Simulation summary

With r²SCAN, we obtain for CaGeF₆ (Fm-3m, #225) a r2SCAN E_g w/o SOC of 7.37 eV.